First-principles data

We ran SevenNet-l3i5 (machine-learned potential) on Bi(W) in tetragonal W₂B (ditungsten boride) in I4/mcm (1 in every 16 substituted) and found that its substitution energy E_sub is 3.70 eV. When a vanadium dopant on a Ti site in a sheet of HfTiSSe₃ (1 in every 6 substituted) is calculated with hybrid DFT (HSE06), the substitution energy E_sub is 1.30 eV. We ran hybrid DFT (HSE06) on Mo substituting for Te in InSiTe3 in P-31m (1 in 18) (remark: doubtful: it includes the strain energy of another functional's geometry) and found that its substitution energy E_sub is 3.26 eV. We ran r²SCAN-L on Ag(Ir) (11-fold site) in rhombohedral Mg₂Ta₂Ir₃ in R3̄m (1 in every 12 substituted) (remark: doubtful: it includes the strain energy of another functional's geometry) and found that its substitution energy E_sub is 2.73 eV. We ran r²SCAN+rVV10 on Ga substituting for Au (13-fold site) in Ni3Au4 in I4/mmm (1 in 20) (remark: doubtful: it includes the strain energy of another functional's geometry) and found that its substitution energy E_sub is -0.68 eV. We ran r²SCAN+rVV10 on Ag substituting for Ru in Ru2CoAl3 in P-3m1 (1 in 12) (remark: doubtful) and found that its substitution energy E_sub is 0.82 eV. When Ru substituting for Rh in YRh4Ge2 in P42/mnm (1 in 16) is calculated with PET-OMat-S (machine-learned potential), the substitution energy E_sub is 0.57 eV. When Zr(Nb) in CuAu-type NbIr (1 in every 16 substituted) is calculated with DFT-PBEsol, the substitution energy E_sub is -0.31 eV. We ran DFT (r2SCAN) on Ca(Ba) (12-fold site) in tI32-BaGe₃ (1 in every 8 substituted) (remark: doubtful) and found that its substitution energy E_sub is 0.49 eV. When Au(Cu) (4-fold site) in orthorhombic La₂PdCu₃As₄ in C222 (1 in every 9 substituted) is calculated with r²SCAN+SOC (remark: doubtful: it includes the strain energy of another functional's geometry), the substitution energy E_sub is 0.14 eV. We ran DFT (r2SCAN) on Ge(As) in orthorhombic Ba₂As in Pnma (1 in every 8 substituted) and found that its substitution energy E_sub is 1.22 eV. We ran DFT-PBEsol on Cd(Pd) in tetragonal ScPd₂Cu in P4/mmm (1 in every 16 substituted) and found that its substitution energy E_sub is 2.32 eV. We ran DFT (LDA) on Co substituting for Ni in ZrNi2Si2 in I4/mmm (1 in 10) (remark: doubtful: it includes the strain energy of another functional's geometry) and found that its substitution energy E_sub is 0.24 eV. We ran MACE-MPA-0 (machine-learned potential) on Bi(Os) in orthorhombic OsCl₄ (osmium tetrachloride) in Cmmm (1 in every 6 substituted) (remark: doubtful: it includes the strain energy of another functional's geometry) and found that its substitution energy E_sub is -1.95 eV. When Te(Se) (next to 3 Cd and 1 Mg) in tetragonal MgCd₆ZnSe₈ in P4̄2m (1 in every 16 substituted) is calculated with hybrid DFT (HSE06), the substitution energy E_sub is 0.56 eV. We ran r²SCAN+rVV10 on Fe(Ni) in tetragonal MnRh₄NiGa₂ in P4/mmm (1 in every 4 substituted) and found that its substitution energy E_sub is -0.76 eV.